Simulation summary

Formula, Case, Functional, Remark, Result, experimental value
MoP(10-10) (P-6m2)/GaN(100) (F-43m) junction, -, r2SCAN+rVV10, this method failed a lab check: work of separation, work of separation 3.52 J/m², -
LaCrO3(001) (Pnma) covered by CdZnTe2(100) (P-4m2) [zincblende (110)], -, r2SCAN+rVV10 with HSE06 band edges, -, valence offset (film less substrate) 1.64 eV; conduction offset (film less substrate) -1.23 eV, -
NiGe(212)/Ge(001) interface with S substituted for Ge, sheet concentration of 1.55×10¹⁴ atoms/cm², HSE06, a nearly equal site gives another shift; an idealized interface; the same calculation in r2SCAN failed its lab check, electron barrier 0.36 eV; hole barrier 0.38 eV, -
"Sc5Si3–Si(110) interface, with Ca segregation", -, r2SCAN, -, interface energy 0.38 J/m², -
AgTaF6(001) (P4_2/mcm)/Xe(100) (Fm-3m) junction, -, r2SCAN+rVV10, -, work of separation 0.23 J/m²; shortest distance across 2.90 Å; interface dipole 1.08 eV, -
Pbam PbZrO3(100) on P21/c As2S3(010), -, r2SCAN+rVV10 with HSE06 band edges, -, valence offset (film less substrate) -0.19 eV; conduction offset (film less substrate) 0.64 eV, -
NiSi(001) (Pnma)/InSe(0001) (P-6m2) junction, -, r2SCAN+rVV10, this method failed a lab check: work of separation, work of separation 0.46 J/m², -
NiAl(110) (Pm-3m)/NbO(100) (Pm-3m) junction, -, r2SCAN+rVV10, -, work of separation 3.36 J/m²; shortest distance across 2.44 Å; contact potential 1.49 eV, -
Pnna GeAsSe(001) on Fm-3m HfO2(110), -, r2SCAN+rVV10, -, work of separation 0.47 J/m²; shortest distance across 2.98 Å; interface dipole -0.29 eV, -
Hf(10-10) (P6_3/mmc) on top of ZnWO4(010) (P2/c), -, r2SCAN+rVV10 with HSE06 band edges, this method failed a lab check: a barrier's change between two metals on one substrate, electron barrier 0.21 eV; hole barrier 4.14 eV, -
Y3Ge4(001) (Cmcm)/MgO2H2(0001) (P-3m1) junction, -, r2SCAN+rVV10, -, shortest distance across 2.13 Å; interface dipole 2.78 eV, -
HoMg(100) (Pm-3m)/BaO2(001) (I4/mmm) junction, -, r2SCAN+rVV10, -, shortest distance across 2.18 Å; interface dipole 1.85 eV, -
Co3Ir gate on a-ZrO2, -, r2SCAN, a learned potential made the glass, work function of the parted electrode 4.453 eV; unrelaxed work of separation 2.150 J/m², -
CuAl2(101) (I4/mcm)/Ca2Ge(100) (Pnma) junction, -, r2SCAN+rVV10, this method failed a lab check: work of separation, work of separation 1.36 J/m², -
amorphous La0.6Hf0.4O1.7 on InAlAs2, -, r2SCAN, a learned potential made the glass; this method failed its lab check, insulator density 7.207 g/cm³; insulator's optical permittivity 4.134, -
CuGaS2(110) (I-42d)/Y2SiO5(20-1) (C2/c) junction, -, r2SCAN+rVV10, -, work of separation 0.78 J/m²; shortest distance across 1.84 Å; interface dipole 1.60 eV, -
ScB2(11-20) (P6/mmm)/GaN(11-20) (P6_3mc) junction, -, r2SCAN+rVV10, -, shortest distance across 1.55 Å; interface dipole 0.07 eV, -
La2O3(0001) (P-3m1)/BN(0001) (P6_3/mmc) junction, -, r2SCAN+rVV10, -, work of separation 0.38 J/m²; shortest distance across 3.03 Å; interface dipole 0.39 eV, -
CuAu3(110) (Pm-3m)/Si3Ge(112) (P-4m2) [diamond structure (110)] junction, -, r2SCAN+rVV10, -, shortest distance across 2.43 Å; interface dipole -0.11 eV, -
MoSi2(001)/Si(110) interface with Bi substituted for Si, sheet concentration of 1.59×10¹⁴ atoms/cm², HSE06, the contact is strongly strained; an idealized interface; the same calculation in r2SCAN failed its lab check, "energy relative to the main interface site (in place of Si, in the interior of Si) 1.15 eV; energy relative to the main interface site (in place of Si, in the second atomic layer of Si) 0.19 eV; energy relative to the main interface site (in place of Si, in the first atomic layer of Si) 0.00 eV; energy relative to the main interface site (in place of Si, in the interior of MoSi2) 2.80 eV", -
Ag(111) in contact with ZnO(10−10) (wurtzite structure), -, r2SCAN+rVV10 with HSE06 band edges, -, electron barrier 0.38 eV, "Ag on ZnO: Schottky barrier for electrons = 0.736 eV (MBE film on sapphire, I-V)"
the interface of Ge on Si(001), -, HSE06, -, valence band offset (Ge less Si) 0.87 eV; conduction band offset (Ge less Si) 0.27 eV, -
PtSn2(111) (Fm-3m)/TaO2(100) (P4_2/mnm) junction, -, r2SCAN+rVV10, -, work of separation 0.64 J/m²; shortest distance across 2.30 Å; contact potential -0.27 eV, -
MoSi2N4/PbFI bilayer, -, r2SCAN+rVV10 with HSE06 band edges, this method failed a lab check: barrier for holes, hole barrier from the lower sheet into the upper -0.989 eV, -